DFT results

crystal & symmetry & theory & independent-particle optical dielectric constant from the HSE06 band structure & α_HSE06(193 nm) [per μm] \\
\hline
HgCr2O4 & No. 227 & HSE06 with independent particles & 4.67 & 54.01 \\